Simulation summary

We ran r2SCAN+rVV10 on GaCl3 (P-31m) and found that its calculated band gap E<sub>g</sub> is 4.2 eV. When YB3O6 (C2/c) is calculated with r2SCAN+rVV10, the calculated band gap E<sub>g</sub> is 6.1 eV. When orthorhombic ZnIn<sub>2</sub>Ge<sub>3</sub>O<sub>10</sub> (Amm2, #38) is calculated with HSE06, the calculated band gap E<sub>g</sub> is 2.3 eV. When hexagonal TaAu<sub>2</sub> (P6<sub>2</sub>22, #180) is calculated with PBEsol, the calculated band gap E<sub>g</sub> is 0.0 eV. We ran G0W0 with spin-orbit coupling on TlIn7P8 (F-43m) and found that its calculated band gap E<sub>g</sub> is 1.1 eV. We ran r2SCAN+rVV10 on cubic K<sub>4</sub>Ge<sub>2</sub>Te (Fd-3m, #227) and found that its calculated band gap E<sub>g</sub> is 1.7 eV. When monoclinic Ba<sub>6</sub>PbGe<sub>14</sub>Si<sub>9</sub>O<sub>54</sub> (Pm, #6) is calculated with HSE06, the calculated band gap E<sub>g</sub> is 4.2 eV. When trigonal Sc<sub>27</sub>GeN<sub>24</sub> (P3m1, #156) is calculated with r2SCAN, the calculated band gap E<sub>g</sub> is 0.0 eV.